DFT results

InBr₂I (space group P6₃/mmc) by AM05 → electron band mass 0.73 mₑ
SrBeAsH (space group P3m1) by DFT (PBEsol) → electron band mass 0.70 mₑ
Rb3InP2 (space group Ibam) by HLE17 → electron band mass 0.25 mₑ
LuTaS₄ (space group C2/c) by DFT (r2SCAN) → electron band mass 0.46 mₑ
Tl₂HSBr (space group P4mm) by DFT (PBEsol) → electron band mass 0.25 mₑ
CaZn4SeTe4 (space group Imm2) by DFT (r2SCAN) → electron band mass 0.15 mₑ
CsRbPbBrI₃ (space group Imm2) by optB88-vdW → electron band mass 0.22 mₑ
LuGaCO (space group R-3m) by DFT (PBEsol) → electron band mass 0.51 mₑ
LiIBr₂ (space group P6₃/mmc) by SCAN → electron band mass 0.37 mₑ
Cd2SnSiP4 (space group I-4) by mBEEF → electron band mass 0.14 mₑ
Cs3Rb3Au4I2 (space group C2/m) by DFT (PBEsol) → electron band mass 0.50 mₑ
SrCaMg4P2As2 (space group Cm) by vdW-DF (remark: doubtful) → electron band mass 0.37 mₑ
SrCa₂MgO₄ (space group Cmmm) by WC → electron band mass 0.59 mₑ
ScInO2 (space group P63/mmc) by HSE03 (remark: doubtful: the gap is so narrow that the bands may be inverted) → electron band mass 0.21 mₑ
Rb₃NaI₄ (space group Cmmm) by DFT (r2SCAN) → electron band mass 0.34 mₑ
Cs₄TeSe (space group P4/mmm) by vdW-DF3-opt2 → electron band mass 0.31 mₑ